Simulation summary

regular Si-O bond near the interface of HfO2/SiO2 on the Si(110) surface, 1.0 Å into the amorphous SiO2 from interface 1, the upper (110) face of Si against SiO2, total charge 0, reaction: among the atoms of Si-O + HF, a step that breaks O-H and F-H and forms O-H, Si-F, O-Hf and Si-F
functional: r2SCAN + harmonic transition-state theory
remark: one path at one site in one model; a more direct path may be much lower; only H's modes are counted, with one too many at the saddle; no tunnelling; not checked against measurements
kinetic isotope effect on the forward rate, hydrogen over deuterium (at 125 °C): 1.4
kinetic isotope effect on the forward rate, hydrogen over deuterium (at 400 °C): 1.1
kinetic isotope effect on the reverse rate, hydrogen over deuterium (at 125 °C): 2.6
kinetic isotope effect on the reverse rate, hydrogen over deuterium (at 400 °C): 1.7